Crystal	System	Method	Remark	Share of the named motion in the band [%]
α-cristobalite SiO2(101) with 4.9 single silanols per nm²	band of the bend of OH bonded to B (mixed with the B-O stretch of OH bonded to B; one mode per cell) at the reacting site after the step B-O-H* + Hf(NMe2)4 → B-O-Hf(NMe2)3* + HNMe2 (earlier: BCl3 binds at O-H and loses Cl as HCl, then H2O replaces the grafted group's Cl with OH, releasing HCl (twice)), 1.6 nm² cell	r2SCAN+rVV10	the product may have lower forms	31